Computed values

At the WC level, a Ti-for-Sn substitution in tetragonal ordered Sn₀.₅Si₀.₅O₂ (P4̄2₁m) (sublattice concentration 1/4) (remark: doubtful: it includes the strain energy of another functional's geometry) shows a substitutional energy of -5.02 eV. At the BLYP level, the (11-20) surface of MgZnO2 (P3m1) (8.2 Å film) shows a CBM depth below vacuum of 3.25 eV. According to r²SCAN, a two-dimensional structure of monoclinic BiSbSeTe₂ (P2/m) (2 ML) has a CBM depth below vacuum of 4.44 eV. At the PBE level, a neutral O monovacancy (3-fold site) in monoclinic Ba₂LaNbO₆ (C2/m) (30-atom host supercell) shows a largest atomic shift in the host crystal of 0.112 Å. At the r2SCAN+D4 level, a neutral In antisite on the Al site (site 3 of 3) in triclinic Al₃As₂Ga₂InP₄ (P1) (36-atom simulation cell, with respect to the elemental phases) (remark: doubtful: it includes the strain energy of another functional's geometry) shows a formation energy E_f of 0.71 eV. At the r2SCAN+rVV10 level, a two-dimensional structure of monoclinic BiS₃Sb (C2/m) (2 ML) shows an IP of 6.28 eV. At the r²SCAN level, tetragonal CuO (P4₂/mmc) shows a density of states N(E) averaged over approximately EF ± 0.4 eV of 0.561 states/eV per atom. At the HSE06@PBE level, the (001) surface of orthorhombic HfO₂ (Pbca) (15.1 Å thick film) shows an IP of 8.36 eV. At the PBEsol level, tetragonal ordered Mg₀.₆₂₅Zn₀.₃₇₅O (I4/mmm) shows a mixing energy relative to ZnO and MgO in the Fm3̄m structure of -7.175 meV per atom. According to SevenNet-l3i5 (machine-learned potential), tetragonal Co₂Li₄MnP₄V (I4̄2m) has a transverse sound velocity vt of the polycrystalline aggregate of 3.290 km s⁻¹ and an elastic Debye temperature θD of 454.4 K. At the PBE+D3(BJ) level, the (101̄0) surface of trigonal Al₂InN₃ (P3̄m1) (13.1 Å thick film) (remark: doubtful: it includes the strain energy of another functional's geometry) shows a γ_surf of 3.27 J m⁻². At the RPBE level, the (010) surface of InAlN2 (Pmc21) (17.3 Å film) shows a theoretical min. direct gap of 1.244 eV. In experiments on Al0.5In0.5N (alloy, wurtzite, P63mc), the optical gap is 2.56 eV (film, sputtered on sapphire, degenerate n-type 10^20-10^21 cm-3, Burstein-Moss shifted).